HSE06-D3(BJ)//r2SCAN+rVV10 gives the reaction O-SiH(NMe2)2* + OH → O-SiH(NMe2)(OH)* + NMe2 (ligand's substitution by a radical; following O-H* + SiH(NMe2)3 → O-SiH(NMe2)2* + HNMe2; the grafted Si is bonded to one O of the surface) on α-cristobalite SiO2(101) with 4.9 single silanols per nm² (1.63 nm² cell) a lowest unoccupied level of the slab (after the step, with any gaseous product gone, relative to vacuum) of -0.99 eV.

HSE06-D3(BJ)//r2SCAN+rVV10 predicts that the reaction O-H* + AlEt3 → O-AlEt2* + C2H6 (first ligand exchange) on hydroxylated m-HfO2(001) (7.6 bridging OH nm⁻²) (1.06 nm² supercell) has a lowest unoccupied level of the slab (after the step, with any gaseous product gone, relative to vacuum) of -1.91 eV.